Computed values

Crystal & Symmetry & Theory & Remark & Result \\
\hline
triclinic AgCuCdSnSe$_{2}$S$_{2}$ & #1 & r2SCAN meta-GGA & - & atomic volume 24.4 Å^3/atom \\
monoclinic TiNbC & #8 & HISS & - & density of states N(E) averaged over approximately E$_{F}$ ± 0.4 eV 0.459 states/eV per atom \\
cubic VPtAl & #216 & DFT (PBEsol) & without LO-TO splitting & highest phonon wavenumber at q = 0 (without LO–TO splitting) 309 1/cm \\
monoclinic TaNbAsP & #8 & DFT-LDA & - & ΔE$_{f}$ -0.88 eV atom⁻¹ \\